When a phosphorus atom occupying a silicon lattice site (P$_{\mathrm{Si}}$) in Ge$_2$SiC [P3m1, No. 156] (1 in 9) is calculated with GGA-PBEsol, the electronic DOS in a window of about ±0.4 eV centered on the Fermi energy is 0.200 states/eV per atom.
When ZnFe$_7$ [Im$\bar{3}$m, No. 229] (far pair) is calculated with r²SCAN, the electronic DOS in a window of about ±0.4 eV centered on the Fermi energy is 0.604 states/eV per atom, the spin polarization near the Fermi level is -48.71 %, the total spin moment per cell is 36.06 μ_B, the maximum site-projected spin moment is 2.679 μ_B and the defect pairing energy (negative when pairing is favourable) is -0.026 eV.